First-principles data

DFT-r2SCAN predicts that PuCuAsO (space group P4/nmm, #129) has a nearest neighbours (Pu–O) of 2.31 Å and a nearest neighbours (Cu–As) of 2.44 Å.
DFT-r2SCAN predicts that the titanium molybdenum silicide Ti₂Mo₃Si₄ (space group Pnma, #62) has a nearest neighbours (Mo–Si) of 2.43 Å, a nearest neighbours (Si–Si) of 2.43 Å and a nearest neighbours (Ti–Si) of 2.63 Å.
DFT-r2SCAN predicts that intermetallic LaCoNi₂ (space group R3̄m, #166) has a nearest neighbours (Co–Ni) of 2.38 Å and a nearest neighbours (La–Ni) of 2.84 Å.
DFT-r2SCAN gives the scandium zirconium tin carbide Sc₃ZrSn₂C₂ (space group P3m1, #156) a nearest neighbours (Sc–C) of 2.29 Å, a nearest neighbours (Zr–C) of 2.29 Å, a nearest neighbours (Zr–Sn) of 3.12 Å and a nearest neighbours (Sc–Sn) of 3.13 Å.
r²SCAN+rVV10 predicts that C12H11ClFeO (space group P21) has a nearest neighbours (H–C) of 1.08 Å, a nearest neighbours (C–O) of 1.22 Å, a nearest neighbours (C–C) of 1.42 Å, a nearest neighbours (C–Cl) of 1.78 Å and a nearest neighbours (Fe–C) of 2.01 Å.
r²SCAN+rVV10 predicts that the gadolinium manganese iodide Gd₃MnI₃ (space group P2₁/m, #11) has a nearest neighbours (Mn–Mn) of 2.69 Å, a nearest neighbours (Gd–Mn) of 2.92 Å and a nearest neighbours (Gd–I) of 3.14 Å.
DFT-r2SCAN predicts that intermetallic TiPt₈ (space group I4/mmm, #139) has a nearest neighbours (Pt–Pt) of 2.70 Å and a nearest neighbours (Ti–Pt) of 2.74 Å.
r²SCAN+rVV10 predicts that the rubidium silver americium bromide Rb₂AgAmBr₆ (space group C2/m, #12) has a nearest neighbours (Ag–Br) of 2.79 Å, a nearest neighbours (Am–Br) of 2.83 Å and a nearest neighbours (Rb–Br) of 3.38 Å.
DFT-r2SCAN predicts that intermetallic VNi₃Pt₁₂ (space group P4/mmm, #123) has a nearest neighbours (Ni–Pt) of 2.71 Å, a nearest neighbours (Pt–Pt) of 2.72 Å and a nearest neighbours (V–Pt) of 2.73 Å.
r²SCAN+U predicts that BaAc2Mn2O7 (space group I4/mmm) has a nearest neighbours (Mn–O) of 1.99 Å, a nearest neighbours (Ac–O) of 2.53 Å and a nearest neighbours (Ba–O) of 2.81 Å.
DFT-r2SCAN gives intermetallic Sr₃Ni₂Zn₄ (space group C2/m, #12) a nearest neighbours (Ni–Zn) of 2.42 Å and a nearest neighbours (Sr–Zn) of 3.15 Å.
DFT-r2SCAN gives the sodium bismuth plutonium sulfide Na₄BiPu₃S₈ (space group R3̄m, #166) a nearest neighbours (Pu–S) of 2.81 Å, a nearest neighbours (Bi–S) of 2.83 Å and a nearest neighbours (Na–S) of 2.93 Å.
r²SCAN+rVV10 gives the rubidium cerium vanadium selenide Rb₂Ce₂VSe₆ (space group C2/m, #12) a nearest neighbours (V–Se) of 2.68 Å, a nearest neighbours (Ce–Se) of 2.86 Å and a nearest neighbours (Rb–Se) of 3.40 Å.
DFT-r2SCAN predicts that intermetallic Sc₄Pd₃Sn (space group R3̄m, #166) has a nearest neighbours (Sc–Pd) of 2.74 Å and a nearest neighbours (Sc–Sn) of 2.97 Å.
DFT-r2SCAN predicts that the nickel hafnium antimonide Ni₂HfSb (space group P6₃/mmc, #194) has a nearest neighbours (Ni–Ni) of 2.53 Å, a nearest neighbours (Ni–Sb) of 2.54 Å and a nearest neighbours (Ni–Hf) of 2.72 Å.
DFT-r2SCAN gives LiSc(BH₄)₄ (space group Ccc2, #37) a nearest neighbours (B–H) of 1.20 Å, a nearest neighbours (Li–H) of 1.92 Å and a nearest neighbours (Sc–H) of 2.08 Å.
DFT-r2SCAN gives intermetallic SrPt₂Zn₃ (space group P6/mmm, #191) a nearest neighbours (Pt–Zn) of 2.60 Å and a nearest neighbours (Sr–Pt) of 3.22 Å.
DFT-r2SCAN predicts that Sc5Mg2Rh2Au (space group P4/mbm) has a nearest neighbours (Sc–Rh) of 2.61 Å, a nearest neighbours (Sc–Au) of 2.92 Å and a nearest neighbours (Mg–Rh) of 3.04 Å.
DFT-r2SCAN predicts that intermetallic La₇Hf (space group Fm3̄m, #225) has a nearest neighbours (La–Hf) of 3.65 Å and a nearest neighbours (La–La) of 3.65 Å.
DFT-r2SCAN predicts that intermetallic TiAuGa₂ (space group Cmcm, #63) has a nearest neighbours (Au–Ga) of 2.68 Å and a nearest neighbours (Ti–Ga) of 2.75 Å.
r²SCAN+rVV10 predicts that C₅H₃CuIN₃S (space group P2₁/c, #14) has a nearest neighbours (C–H) of 1.08 Å, a nearest neighbours (C–N) of 1.17 Å, a nearest neighbours (C–S) of 1.64 Å, a nearest neighbours (Cu–N) of 1.88 Å and a nearest neighbours (C–I) of 2.10 Å.
r²SCAN+U gives Sr2MnTiO6 (space group Pm-3m) a nearest neighbours (Mn–O) of 1.89 Å, a nearest neighbours (Ti–O) of 1.92 Å and a nearest neighbours (Sr–O) of 2.69 Å.
DFT-r2SCAN predicts that intermetallic Hf₂Pd₉Ga (space group P4/mmm, #123) has a nearest neighbours (Pd–Ga) of 2.76 Å, a nearest neighbours (Pd–Pd) of 2.76 Å and a nearest neighbours (Hf–Pd) of 2.77 Å.
DFT-r2SCAN gives intermetallic Sc₅ZrIr₄ (space group P4/mmm, #123) a nearest neighbours (Sc–Ir) of 2.77 Å and a nearest neighbours (Zr–Zr) of 3.20 Å.